Relaxed structures from a DFT study of the reaction O-AlMeCl* + NH2 → O-AlCl(CH2)* + NH3 (hydrogen abstraction by a radical; following O-H* + AlMe2Cl → O-AlMeCl* + CH4; the grafted Al is bonded to one O and one OH of the surface) on α-cristobalite SiO2(101) with 4.9 single silanols per nm²

They can include metastable forms, forms that only their symmetry keeps from distorting, and reference structures, such as a clean host or a free molecule. Many lattices were held, and may come from another functional. Learned potentials proposed many of the starting structures, and made any amorphous part.

A slab (1 Al, 1 C, 1 Cl, 20 H, 1 N, 64 O and 32 Si atoms, net moment 1 μB), relaxed in r2SCAN+rVV10 with the first 40 atoms held:
120
Lattice="12.8567 0 0 -2.0524 12.6918 0 0 0 25" pbc="T T F"
H 7.08 2.814 6
H 3.353 5.987 6
H -0.375 9.16 6
H 8.755 12.333 6
H 1.73 0.184 6.474
H 10.859 3.357 6.474
H 7.132 6.53 6.474
H 3.405 9.703 6.474
O 5.86 1.102 7.332
O 2.133 4.275 7.332
O 11.262 7.448 7.332
O 7.535 10.621 7.332
Si 6.589 2.542 7.355
Si 2.862 5.715 7.355
Si -0.866 8.888 7.355
Si 8.264 12.061 7.355
Si 2.254 0.294 7.843
O 9.266 0.518 7.774
Si 11.383 3.467 7.843
O 5.539 3.691 7.774
Si 7.656 6.64 7.843
O 1.812 6.864 7.774
Si 3.929 9.813 7.843
O 10.942 10.037 7.774
O 0 2.816 7.898
O 9.129 5.989 7.898
O 5.402 9.162 7.898
O 1.675 12.335 7.898
Si 5.232 0.017 8.345
O 2.383 1.84 8.29
Si 1.505 3.19 8.345
O 11.512 5.013 8.29
Si 10.634 6.363 8.345
O 7.785 8.186 8.29
Si 6.907 9.536 8.345
O 4.058 11.358 8.29
O 7.806 2.577 8.414
O 4.078 5.75 8.414
O 0.351 8.923 8.414
O 9.48 12.096 8.414
Si 9.105 1.718 8.857
O 10.407 2.674 8.868
Si 5.378 4.895 8.857
O 6.682 5.849 8.865
Si 1.65 8.064 8.85
O 2.954 9.02 8.865
Si 10.783 11.237 8.857
O -0.776 12.198 8.863
O 5.217 0.667 9.825
O 1.508 3.845 9.815
O 10.64 7.003 9.826
O 6.96 10.192 9.813
O 1.449 7.463 10.334
O 8.906 1.143 10.36
O 5.19 4.351 10.368
O 10.612 10.655 10.355
O 0.027 2.2 11.234
Si 0.814 3.618 11.249
O 5.454 8.518 11.167
Si 6.253 9.925 11.226
O 1.66 11.743 11.25
Si 4.517 0.452 11.265
O 9.186 5.345 11.257
Si 9.962 6.77 11.267
O 5.215 11.131 11.522
O 3.559 1.693 11.629
O -0.204 4.833 11.565
O 8.94 7.981 11.589
Si 9.37 1.35 11.901
Si 5.641 4.575 11.911
Si 1.908 7.718 11.867
Si 11.062 10.886 11.9
O 3.387 7.119 12.128
O 10.843 0.763 12.166
O 7.106 3.963 12.179
O 2.032 9.289 12.182
O -0.335 10.283 12.209
O -1.695 12.461 12.238
O 9.447 2.911 12.291
O 5.767 6.145 12.293
Si 4.927 7.519 12.341
O 5.719 0.438 12.368
Si 12.396 1.15 12.381
O 1.973 3.665 12.37
Si 8.66 4.317 12.405
O 11.118 6.812 12.399
O 7.376 9.957 12.386
Si 1.224 10.678 12.416
Si 4.979 12.258 12.644
Si -0.414 5.942 12.733
Si 8.714 9.105 12.738
O 8.316 0.514 12.831
Si 3.294 2.822 12.774
O 0.86 6.935 12.821
O 9.974 10.111 12.822
O 4.572 3.813 12.851
O -0.214 1.833 13.837
O 5.16 8.314 13.76
O 1.627 11.294 13.827
O 8.917 5 13.861
O 4.577 11.37 14.028
O -0.765 5.21 14.144
H 4.939 10.46 14.052
H 0.695 1.791 14.174
O 2.885 2.172 14.195
H 9.829 4.961 14.185
H 6.036 8.195 14.159
O 8.349 8.392 14.155
H -0.334 4.369 14.339
H 8.774 7.552 14.364
H 3.538 1.669 14.716
Al 2.884 11.372 15.012
H 3.233 8.941 15.716
Cl 5.076 0.675 15.833
C 3.102 9.896 16.238
H 2.206 9.796 16.861
H 3.955 10.025 16.912
H 1.58 12.502 18.041
N 0.97 11.695 18.228
H 1.394 11.275 19.064

A slab (1 Al, 1 C, 1 Cl, 20 H, 1 N, 64 O and 32 Si atoms, net moment 1 μB), relaxed in r2SCAN+rVV10 with the first 40 atoms held:
120
Lattice="12.8567 0 0 -2.0524 12.6918 0 0 0 25" pbc="T T F"
H 7.08 2.814 6
H 3.353 5.987 6
H -0.375 9.16 6
H 8.755 12.333 6
H 1.73 0.184 6.474
H 10.859 3.357 6.474
H 7.132 6.53 6.474
H 3.405 9.703 6.474
O 5.86 1.102 7.332
O 2.133 4.275 7.332
O 11.262 7.448 7.332
O 7.535 10.621 7.332
Si 6.589 2.542 7.355
Si 2.862 5.715 7.355
Si -0.866 8.888 7.355
Si 8.264 12.061 7.355
Si 2.254 0.294 7.843
O 9.266 0.518 7.774
Si 11.383 3.467 7.843
O 5.539 3.691 7.774
Si 7.656 6.64 7.843
O 1.812 6.864 7.774
Si 3.929 9.813 7.843
O 10.942 10.037 7.774
O 0 2.816 7.898
O 9.129 5.989 7.898
O 5.402 9.162 7.898
O 1.675 12.335 7.898
Si 5.232 0.017 8.345
O 2.383 1.84 8.29
Si 1.505 3.19 8.345
O 11.512 5.013 8.29
Si 10.634 6.363 8.345
O 7.785 8.186 8.29
Si 6.907 9.536 8.345
O 4.058 11.358 8.29
O 7.806 2.577 8.414
O 4.078 5.75 8.414
O 0.351 8.923 8.414
O 9.48 12.096 8.414
Si 9.106 1.718 8.857
O 10.408 2.674 8.869
Si 5.379 4.895 8.858
O 6.682 5.848 8.865
Si 1.65 8.064 8.851
O 2.953 9.02 8.866
Si 10.783 11.237 8.858
O -0.776 12.198 8.864
O 5.216 0.662 9.829
O 1.51 3.839 9.818
O 10.638 7 9.827
O 6.96 10.19 9.814
O 1.452 7.462 10.336
O 8.907 1.144 10.362
O 5.19 4.358 10.372
O 10.614 10.659 10.358
O 0.027 2.198 11.242
O 5.449 8.518 11.169
Si 6.252 9.923 11.225
Si 4.518 0.449 11.269
Si 0.817 3.614 11.253
O 9.186 5.343 11.264
Si 9.962 6.769 11.27
O 1.658 11.743 11.26
O 5.212 11.132 11.515
O 3.563 1.691 11.637
O -0.198 4.832 11.567
O 8.939 7.98 11.594
Si 9.371 1.349 11.904
Si 5.64 4.58 11.916
Si 1.908 7.715 11.869
Si 11.06 10.885 11.905
O 3.387 7.119 12.139
O 10.842 0.761 12.171
O 7.104 3.964 12.183
O 2.032 9.287 12.183
O -0.337 10.28 12.216
O -1.693 12.459 12.249
O 9.444 2.908 12.297
O 5.767 6.149 12.306
Si 4.926 7.523 12.349
O 5.719 0.434 12.375
Si 12.396 1.148 12.388
O 1.972 3.658 12.379
Si 8.658 4.315 12.411
O 11.12 6.81 12.4
O 7.373 9.959 12.387
Si 1.221 10.673 12.42
Si 4.982 12.255 12.641
Si -0.413 5.939 12.735
Si 8.71 9.106 12.741
O 8.317 0.51 12.833
Si 3.297 2.82 12.781
O 0.86 6.936 12.826
O 9.97 10.112 12.825
O 4.572 3.817 12.857
O -0.217 1.832 13.844
O 5.164 8.328 13.761
O 1.624 11.282 13.836
O 8.912 4.996 13.868
H 4.928 10.438 14.032
O 4.584 11.357 14.022
O -0.76 5.205 14.146
H 0.688 1.78 14.19
O 2.897 2.167 14.203
H 9.824 4.96 14.193
H 6.043 8.213 14.155
O 8.338 8.396 14.159
H -0.342 4.355 14.33
H 8.766 7.56 14.375
H 3.55 1.653 14.712
Al 2.9 11.36 14.994
Cl 5.084 0.633 15.86
H 2.503 8.955 16.108
C 3.118 9.854 16.164
H 3.86 9.782 16.96
H 1.373 10.798 17.64
H 1.218 12.374 17.978
N 0.782 11.469 18.125
H 0.883 11.264 19.114

A slab (1 Al, 1 C, 1 Cl, 17 H, 64 O and 32 Si atoms, net moment 1 μB), relaxed in r2SCAN+rVV10 with the first 40 atoms held:
116
Lattice="12.8567 0 0 -2.0524 12.6918 0 0 0 25" pbc="T T F"
H 7.08 2.814 6
H 3.353 5.987 6
H -0.375 9.16 6
H 8.755 12.333 6
H 1.73 0.184 6.474
H 10.859 3.357 6.474
H 7.132 6.53 6.474
H 3.405 9.703 6.474
O 5.86 1.102 7.332
O 2.133 4.275 7.332
O 11.262 7.448 7.332
O 7.535 10.621 7.332
Si 6.589 2.542 7.355
Si 2.862 5.715 7.355
Si -0.866 8.888 7.355
Si 8.264 12.061 7.355
Si 2.254 0.294 7.843
O 9.266 0.518 7.774
Si 11.383 3.467 7.843
O 5.539 3.691 7.774
Si 7.656 6.64 7.843
O 1.812 6.864 7.774
Si 3.929 9.813 7.843
O 10.942 10.037 7.774
O 0 2.816 7.898
O 9.129 5.989 7.898
O 5.402 9.162 7.898
O 1.675 12.335 7.898
Si 5.232 0.017 8.345
O 2.383 1.84 8.29
Si 1.505 3.19 8.345
O 11.512 5.013 8.29
Si 10.634 6.363 8.345
O 7.785 8.186 8.29
Si 6.907 9.536 8.345
O 4.058 11.358 8.29
O 7.806 2.577 8.414
O 4.078 5.75 8.414
O 0.351 8.923 8.414
O 9.48 12.096 8.414
Si 9.105 1.718 8.857
O 10.408 2.673 8.868
Si 5.379 4.895 8.857
O 6.682 5.849 8.865
Si 1.65 8.064 8.85
O 2.954 9.021 8.866
Si 10.783 11.237 8.857
O -0.776 12.197 8.864
O 5.218 0.666 9.826
O 1.511 3.841 9.817
O 10.643 7.003 9.826
O 6.958 10.192 9.813
O 1.453 7.463 10.335
O 8.91 1.144 10.362
O 5.189 4.354 10.369
O 10.61 10.655 10.355
O 0.031 2.2 11.241
O 5.456 8.518 11.169
Si 6.255 9.924 11.227
Si 4.52 0.452 11.267
Si 0.82 3.617 11.252
O 9.192 5.344 11.259
Si 9.967 6.77 11.268
O 1.662 11.745 11.254
O 5.216 11.131 11.524
O 3.562 1.694 11.63
O -0.195 4.835 11.567
O 8.943 7.98 11.591
Si 9.375 1.351 11.904
Si 5.643 4.577 11.912
Si 1.913 7.719 11.867
Si 11.063 10.883 11.898
O 3.391 7.121 12.132
O 10.847 0.764 12.174
O 7.109 3.964 12.175
O 2.037 9.292 12.18
O -0.333 10.278 12.204
O -1.691 12.458 12.239
O 9.449 2.911 12.296
O 5.77 6.146 12.298
Si 4.932 7.521 12.347
O 5.722 0.438 12.37
Si 12.402 1.148 12.386
O 1.977 3.663 12.375
Si 8.661 4.317 12.406
O 11.124 6.812 12.399
O 7.381 9.96 12.384
Si 1.224 10.677 12.414
Si 4.983 12.259 12.646
Si -0.408 5.943 12.734
Si 8.716 9.105 12.739
O 8.32 0.514 12.833
Si 3.3 2.82 12.778
O 0.864 6.94 12.824
O 9.977 10.11 12.824
O 4.576 3.814 12.854
O -0.199 1.823 13.844
O 5.168 8.319 13.762
O 1.619 11.289 13.831
O 8.913 5.003 13.861
O 4.579 11.374 14.031
O -0.755 5.211 14.146
H 4.93 10.459 14.058
H 0.712 1.781 14.176
O 2.896 2.168 14.198
H 9.823 4.959 14.191
H 6.045 8.204 14.159
O 8.349 8.393 14.157
H -0.326 4.369 14.338
H 8.763 7.547 14.361
H 3.55 1.663 14.719
Al 2.886 11.367 15.003
Cl 5.047 0.638 15.871
H 2.491 8.954 16.09
C 3.102 9.854 16.16
H 3.813 9.791 16.983
